Computed values

Compound  Symmetry  expt.  Theory  Result
Sc4In2O9  P-3c1  -  r2SCAN  calculated min. direct gap 4.44 eV
UCl4F  I4/m  -  HSE06  calculated min. direct gap 3.64 eV; calculated band gap in the presence of spin-orbit coupling 3.24 eV
AlOF  Pnma  -  HSE06  calculated min. direct gap 7.70 eV; theoretical density 3.30 g cm⁻³; energy relative to the most stable decomposition products 33 meV atom⁻¹
Bi2GeTe4  R-3m  optical gap = 0.23 eV (298 K), band gap = 0.18 eV  HSE06  calculated min. direct gap 1.03 eV; calculated band gap in the presence of spin-orbit coupling 0.00 eV
La3InO6  Cmc2_1  -  HSE06  calculated min. direct gap 4.41 eV
CsAsTeO6  P312  -  HSE06  calculated min. direct gap 5.20 eV; calculated band gap in the presence of spin-orbit coupling 4.89 eV; theoretical density 4.76 g cm⁻³; energy relative to the most stable decomposition products -48 meV atom⁻¹
In2TeO6  P4_2/mnm  -  HSE06  calculated min. direct gap 2.45 eV; calculated band gap in the presence of spin-orbit coupling 2.46 eV
KAg2SbS4  I-42m  -  HSEsol  calculated min. direct gap 2.34 eV; calculated band gap in the presence of spin-orbit coupling 1.50 eV; theoretical density 4.23 g cm⁻³; energy relative to the most stable decomposition products -4 meV atom⁻¹
MgZn4Se5  P3m1  -  HSE06  calculated min. direct gap 2.56 eV; calculated band gap in the presence of spin-orbit coupling 2.42 eV
SrZnAsF  P4/nmm  -  HSE06  calculated min. direct gap 1.49 eV
Al2SnTe  I-42d  -  HSE06  calculated min. direct gap 1.72 eV; calculated band gap in the presence of spin-orbit coupling 1.46 eV
Tl2BaSe2  R-3m  -  HSE06  calculated min. direct gap 2.13 eV
Ga4SnSb2Te  I-42m  -  HSE06+D3  calculated min. direct gap 1.00 eV; calculated band gap in the presence of spin-orbit coupling 0.78 eV; theoretical density 5.67 g cm⁻³; energy relative to the most stable decomposition products 25 meV atom⁻¹
YSeF  P6_3/mmc  -  HSE06  calculated min. direct gap 3.59 eV
In2GeTe  I-42d  -  HSE06  calculated min. direct gap 0.50 eV
olivine-type MgMnGeO4  -  -  HSE06  calculated min. direct gap 3.46 eV; theoretical density 4.41 g cm⁻³
CaPbTe2  P4/mmm  -  HSE06  calculated min. direct gap 1.39 eV; calculated band gap in the presence of spin-orbit coupling 0.35 eV
Hg2GeSe4  I-4  band gap = 1.17 eV (low-temperature tetragonal), density = 7.09 g/cm³ (tetragonal, low-temperature modification, direct experimental density, not X-ray)  r2SCANh  calculated min. direct gap 1.32 eV; calculated band gap in the presence of spin-orbit coupling 1.20 eV; theoretical density 6.92 g cm⁻³; energy relative to the most stable decomposition products -10 meV atom⁻¹
PbTiO4  I4_1/a  -  HSE06  calculated min. direct gap 2.94 eV
SrAu2O4  I4_1/a  -  HSE06  calculated min. direct gap 3.30 eV
YCu3Te3  R-3  YCu3Te3 (trigonal, P-3): band gap = 0.72 eV (thermal gap from conductivity)  HSE06  calculated min. direct gap 1.77 eV; calculated band gap in the presence of spin-orbit coupling 0.98 eV
Mg4HfTi5O16  Cm  -  r2SCANh  calculated min. direct gap 4.19 eV; calculated band gap in the presence of spin-orbit coupling 4.08 eV; theoretical density 4.45 g cm⁻³; energy relative to the most stable decomposition products 79 meV atom⁻¹
NaSr4B3N6  Im-3m  -  HSE06  calculated min. direct gap 4.00 eV; calculated band gap in the presence of spin-orbit coupling 3.10 eV
CaAgSeF  P4/nmm  -  HSE06  calculated min. direct gap 2.11 eV
MgNi2F6  P-31m  -  HSE06  calculated min. direct gap 6.26 eV
CaGa2O4  Pna2_1  -  HSE06  calculated min. direct gap 4.87 eV; calculated band gap in the presence of spin-orbit coupling 4.86 eV
MgAl2Po4  I-4  -  HSE06  calculated min. direct gap 1.74 eV
calcium ferrite-type CaAl2O4  -  -  HSE06  calculated min. direct gap 6.75 eV
Pd2Se3  Pmmn  -  HSE06  calculated min. direct gap 1.02 eV
GdBN2  R-3c  -  HSE06  calculated min. direct gap 3.29 eV
AgAlSnSe4  I-4  AgAlSnSe4 (tetragonal): band gap = 1.85 eV  HSE06  calculated min. direct gap 2.10 eV; calculated band gap in the presence of spin-orbit coupling 1.98 eV
BiRhTe  P2_13  -  HSE06  calculated min. direct gap 0.63 eV